Calculated properties

transition-state theory on r²SCAN-D4//PBE0-D3(BJ) gives the gas-phase reaction B(tBu)3 → BH(tBu)2 + Me2C=CH2 (remark: not checked against measurements) a log10 of the HPL rate constant k∞ in s⁻¹ at 200 °C of 0.4, a log10 of the HPL rate constant k∞ in s⁻¹ at 300 °C of 2.6 and a log10 of the HPL rate constant k∞ in s⁻¹ at 400 °C of 4.2.

transition-state theory on CCSD(T)//PBE0-D3(BJ) gives the gas-phase reaction AlMe2(OtBu) → AlMe2(OH) + Me2C=CH2 (remark: not checked against measurements) a log10 of the HPL rate constant k∞ in s⁻¹ at 200 °C of -15.3, a log10 of the HPL rate constant k∞ in s⁻¹ at 300 °C of -10.3 and a log10 of the HPL rate constant k∞ in s⁻¹ at 400 °C of -6.7.

transition-state theory on r²SCAN-D4//PBE0-D3(BJ) predicts that the gas-phase reaction GeCl3(NiPr2) → GeCl3(NHiPr) + propene (remark: not checked against measurements) has a log10 of the HPL rate constant k∞ in s⁻¹ at 200 °C of -13.3, a log10 of the HPL rate constant k∞ in s⁻¹ at 300 °C of -8.6 and a log10 of the HPL rate constant k∞ in s⁻¹ at 400 °C of -5.3.

transition-state theory on r²SCAN-D4//PBE0-D3(BJ) gives the gas-phase reaction HfCl3(OMe) → HfHCl3 + HCHO (remark: not checked against measurements; the saddle lies below the separated products) a log10 of the HPL rate constant k∞ in s⁻¹ at 200 °C of -15.0, a log10 of the HPL rate constant k∞ in s⁻¹ at 300 °C of -9.9 and a log10 of the HPL rate constant k∞ in s⁻¹ at 400 °C of -6.4.

transition-state theory on PBE0-D3(BJ) predicts that the gas-phase reaction PH2(NH2) → PH + NH3 (remark: not checked against measurements; the products need a change of spin) has a log10 of the HPL rate constant k∞ in s⁻¹ at 200 °C of -12.6, a log10 of the HPL rate constant k∞ in s⁻¹ at 300 °C of -8.1 and a log10 of the HPL rate constant k∞ in s⁻¹ at 400 °C of -4.9.

transition-state theory on CCSD(T)//PBE0-D3(BJ) gives the gas-phase reaction VO(OiPr)3 → VO(OH)(OiPr)2 + propene (remark: not checked against measurements) a log10 of the HPL rate constant k∞ in s⁻¹ at 200 °C of -12.7, a log10 of the HPL rate constant k∞ in s⁻¹ at 300 °C of -8.0 and a log10 of the HPL rate constant k∞ in s⁻¹ at 400 °C of -4.6.

transition-state theory on ωB97M(2)//PBE0-D3(BJ) gives the gas-phase reaction InH2(NCO) → InH + HNCO (remark: not checked against measurements) a log10 of the HPL rate constant k∞ in s⁻¹ at 200 °C of -9.6, a log10 of the HPL rate constant k∞ in s⁻¹ at 300 °C of -5.6 and a log10 of the HPL rate constant k∞ in s⁻¹ at 400 °C of -2.7.

transition-state theory on CCSD(T)//PBE0-D3(BJ) predicts that the gas-phase reaction GeCl3(OMe) → GeHCl3 + HCHO (remark: not checked against measurements) has a log10 of the HPL rate constant k∞ in s⁻¹ at 200 °C of -20.8, a log10 of the HPL rate constant k∞ in s⁻¹ at 300 °C of -14.9 and a log10 of the HPL rate constant k∞ in s⁻¹ at 400 °C of -10.7.

transition-state theory on CCSD(T)//PBE0-D3(BJ) predicts that the gas-phase reaction ZnMe(iBu) → ZnHMe + Me2C=CH2 (remark: not checked against measurements) has a log10 of the HPL rate constant k∞ in s⁻¹ at 200 °C of -6.8, a log10 of the HPL rate constant k∞ in s⁻¹ at 300 °C of -3.3 and a log10 of the HPL rate constant k∞ in s⁻¹ at 400 °C of -0.8.

transition-state theory on PBE0-D3(BJ) gives the gas-phase reaction Se(iPr)2 → SeH(iPr) + propene (remark: not checked against measurements) a log10 of the HPL rate constant k∞ in s⁻¹ at 200 °C of -11.5, a log10 of the HPL rate constant k∞ in s⁻¹ at 300 °C of -7.0 and a log10 of the HPL rate constant k∞ in s⁻¹ at 400 °C of -3.7.

transition-state theory on PBE0-D3(BJ) predicts that the gas-phase reaction GeMe3(NEt2) → GeHMe3 + EtN=CHMe (remark: not checked against measurements) has a log10 of the HPL rate constant k∞ in s⁻¹ at 200 °C of -20.5, a log10 of the HPL rate constant k∞ in s⁻¹ at 300 °C of -14.6 and a log10 of the HPL rate constant k∞ in s⁻¹ at 400 °C of -10.4.

transition-state theory on r²SCAN-D4//PBE0-D3(BJ) predicts that the gas-phase reaction HfCl3(NHtBu) → HfCl3(NH2) + Me2C=CH2 (remark: not checked against measurements) has a log10 of the HPL rate constant k∞ in s⁻¹ at 200 °C of -12.8, a log10 of the HPL rate constant k∞ in s⁻¹ at 300 °C of -8.1 and a log10 of the HPL rate constant k∞ in s⁻¹ at 400 °C of -4.7.